First-principles data

At the r²SCAN ΔSCF on r²SCAN+rVV10 geometries level, an F atom (in F5W; bonded to W; 2.8 Å above the adsorbate-free surface's top heavy atom) of the adsorbed product of the step WF6 → WF5* + F* on clean (-111)-oriented monoclinic HfO2 surface (coverage 0.76 per nm²) (remark: not checked against measurements; the product may have lower forms) shows a core-level F 1s binding-energy shift (relative to F bonded to W in gaseous WF6) of -3.32 eV, an initial-state part of the F 1s shift (relative to F bonded to W in gaseous WF6) of -1.91 eV and a final-state (screening) part of the F 1s shift (relative to F bonded to W in gaseous WF6) of -1.41 eV.